formula & space group & case & theory & remark & result \\
\hline
gaseous HfCl(NH3) & - & name: amminechlorohafnium & B2GP-PLYP-D3(BJ)//ωB97X-D3(BJ) & not checked against measurements & vertical ionization potential 5.94 eV; adiabatic ionization potential 5.88 eV; electron affinity (vertical) 0.13 eV \\
gaseous MoO(NH2) & - & name: amidooxomolybdenum & ωB97M-V//ωB97X-D3(BJ) & - & ground-state 2S + 1 value 4 \\
titanium(III) nitride (TiN) & Fm-3m & free-standing (100) nanofilm (thickness 0.64 nm), thickness: 3 atomic layers, top-side adsorbate: ordered F at 5.6 atoms/nm², temperature: 300 K, transport direction: [011], partitioning: atomic-sphere projection & r²SCAN & - & fraction of the ballistic conductance carried by the adsorbed F atoms 0.3 %; layer-resolved ballistic conductance fraction (layer 1 from the top, mixed Ti–N plane) 20.8 %; layer-resolved ballistic conductance fraction (layer 2 from the top, mixed Ti–N plane) 41.1 %; layer-resolved ballistic conductance fraction (layer 3 from the top, mixed Ti–N plane) 37.9 % \\
gaseous EtCp⁻ & - & singlet, anion of: ethylcyclopentadienyl radical & ωB97X-D3(BJ) & - & net Hirshfeld charge on the CH3 fragment -0.05 e; net Hirshfeld charge on the CH2 fragment -0.05 e; partial charge (Hirshfeld) of the C not bound to any H -0.14 e; Hirshfeld charge q(CH) per group -0.18 e \\
Ti2AlC & P63/mmc & Ru migration by the vacancy mechanism, on Al's site, paired with a vacancy of Al & PBEsol on r²SCAN geometries & the same calculation in r2SCAN missed its lab check; a lower path may be missing & activation energy of diffusion at a fixed vacancy concentration 0.58 eV \\
gaseous GeH3(NHMe) & - & name: (methylamino)germane & PBE0-D3(BJ)//ωB97X-D3(BJ) & not checked against measurements & vertical ionization potential 8.77 eV; adiabatic ionization potential 8.11 eV \\
gas-phase abstraction from TaI5 by atomic hydrogen to form TaI4 and HI & - & - & transition-state theory with Eckart tunneling on PW6B95-D3(BJ)//ωB97X-D3(BJ) & not checked against measurements; strong spin-orbit coupling is left out & log10 k at 100 °C (high-pressure limit, k in cm³ molecule⁻¹ s⁻¹) -9.3; log10 k at 200 °C (high-pressure limit, k in cm³ molecule⁻¹ s⁻¹) -9.4; log10 k at 300 °C (high-pressure limit, k in cm³ molecule⁻¹ s⁻¹) -9.4; log10 k at 400 °C (high-pressure limit, k in cm³ molecule⁻¹ s⁻¹) -9.4 \\
indium gallium zinc oxide (InGaZnO4) & P2/m & vacancy–aluminum defect pair (V_Ga–Al_Ga), Ga and Zn ordered in rows, charge -2, spin 1/2, about Cs symmetry, nucleus: Al with 5 O at 1.81 to 1.91 Å, part of the defect, 1.83 Å from the atom with the most spin & r²SCAN on HSE06 geometries & - & N↑ − N↓ in the atom's Voronoi cell -0.013 electrons \\
gas-phase reaction BMe3(NH2Me) → BMe3 + MeNH2 & - & - & a collision-limit estimate on ωB97M(2)//PBE0-D3(BJ) & not checked against measurements & common logarithm of an upper bound on the high-pressure-limit rate constant in s⁻¹ at 200 °C 11.0; common logarithm of an upper bound on the high-pressure-limit rate constant in s⁻¹ at 300 °C 12.3 \\
a-Ga-Zn-O (cation ratio Ga:Zn = 2:1) & - & O atom (bonded to 2 Ga and 1 Zn at 1.81 to 1.94 Å), melt-quench model no. 2, without defects & r²SCAN & such values missed their lab check; a learned potential made the glass & ¹⁷O quadrupolar coupling constant C_Q 5.22 MHz; electric field gradient asymmetry parameter 0.38 \\
gas-phase dissociative ionization e⁻ + C5Me5 → C10H14⁺ (SMILES C=C1C(C)=C(C)C(C)=C1C) + H + 2 e⁻ & - & parent molecule: pentamethylcyclopentadienyl radical & CCSD(T)//ωB97X-D3(BJ) & not checked against measurements & thermochemical threshold Eth(0 K) 9.38 eV \\
bare Ru(0001) & - & ordered monolayer of the sulfonic acid C18H38O3S (R-SO3H → RSO3* + ½ H2, R = octadecyl), 3.17 molecules per nm², 1 per cell & BEEF-vdW on rev-vdW-DF2 geometries & not checked against measurements & per-molecule reaction energy ΔEr (from the uncoated surface and gaseous reactant, ΔEr < 0 favorable) -2.34 eV; bare-substrate work function 5.23 eV \\